| Compound | Space group | System | Method | Result |
|---|---|---|---|---|
| Ag<sub>2</sub>IrF<sub>6</sub> | No. 162 | Pb replacing Ag (Pb<sub>Ag</sub>), 1 in 6 | r2SCAN | spin polarisation near the Fermi level -66.07 %; net spin moment of the cell 2 μB; largest spin moment on one atom 0.384 μB |
| PtIn<sub>5</sub> | No. 69 | Zn replacing In (Zn<sub>In</sub>) (site 2 of 3), 1 in 20 | HSE06 | density of states within about 0.4 eV of the Fermi level 0.229 states/eV per atom |